First-principles data

- amorphous InGaZnO4 of low density (4.75 g/cm³), 24 In atoms, defect-free, quenched sample 2: HSE06 on r2SCAN geometries (remark: such values missed their lab check, which had only other elements; a learned potential made the glass) mean abs(C_Q) of In-115 over all sites 226 MHz, mean absolute ¹¹⁵In quadrupolar coupling constant C_Q over the 4 sites coordinated by 4 O atoms 204 MHz, mean absolute ¹¹⁵In quadrupolar coupling constant C_Q over the 15 sites coordinated by 5 O atoms 215 MHz, mean absolute ¹¹⁵In quadrupolar coupling constant C_Q over the 5 sites coordinated by 6 O atoms 275 MHz
- amorphous InGaZnO_x (In/Ga/Zn molar ratio 3/1/2), 36 In atoms, quenched sample no. 3, free of defects: r2SCAN with semicore states (remark: such values missed their lab check, which had only other elements; a learned potential made the glass) mean abs(C_Q) of In-115 over all sites 211 MHz, mean absolute ¹¹⁵In quadrupolar coupling constant C_Q over the 17 sites coordinated by 5 O atoms 227 MHz, mean absolute ¹¹⁵In quadrupolar coupling constant C_Q over the 18 sites coordinated by 6 O atoms 200 MHz